DFT results

With r²SCAN+U, we obtain for tetragonal Ti3Nb2O10 (#136) a volume of 11.2 Å³/atom.